Computed values

- unsupported 6-cation-layer HfO2 (101) slab cleaved from the tetragonal P42/nmc phase, indexed on a 3.6 × 3.6 × 5.2 Å cell, with 2 H2O taken up on each face, doped with 1 La for Hf and 1 interstitial H per 45 Å² cell, dopants in the second cation layer at the face with the lower vacuum level before doping: one-shot HSE06 on r2SCAN+rVV10 orbitals and geometries (remark: not checked against measurements; the doped film is only metastable) dopant formation energy with H2O and hexagonal La2O3 as sources and monoclinic HfO2 as sink -0.339 eV per La
- free-standing rutile (P42/mnm) TiO2(110) slab with 6 cation layers, 2×1 cell, bare, 2 La on Ti sites and 1 O vacancy per 38 Å² cell, dopants in the middle layers: PBEsol on r2SCAN+rVV10 geometries (remark: not checked against measurements) solution energy (taking up hexagonal La2O3 and giving off rutile TiO2) 0.443 eV per La, absolute difference in vacuum-level step between the doped and undoped films 0.52 eV
- unsupported 6-cation-layer ZrO2 (001) slab cleaved from the antipolar Pbca phase, 10.1 × 5.3 × 5.1 Å cell setting, bare surfaces, 2 Zr replaced by La in the topmost cation layer and 1 O removed from the slab per 53 Å² cell: r2SCAN on r2SCAN+rVV10 geometries (remark: not checked against measurements) solution energy E_sol of La from hexagonal La2O3, with release of monoclinic ZrO2 -0.811 eV per La, change in the vacuum level difference across the slab relative to the undoped slab (surface closer to the dopants minus surface farther away) -1.25 eV
- slab model of the orthorhombic Pca21 Hf0.5Zr0.5O2 (111) surface (free-standing, 6 cation layers), polar axis c, Hf and Zr in alternate planes, with 1 × (OH⁻ added on the positive face and H⁺ added on the negative face), doped with 1 La for Hf and 1 interstitial H per 45 Å² cell, dopants in the middle layers: one-shot HSE06 on r2SCAN+rVV10 orbitals and geometries (remark: not checked against measurements) dopant formation energy with H2O and hexagonal La2O3 as sources and monoclinic HfO2 as sink 0.521 eV per La